Calculated properties

At the DFT (r2SCAN) level, CsAuHgTe2 (space group Cmme, #67) shows a formation enthalpy of -0.57 eV per atom.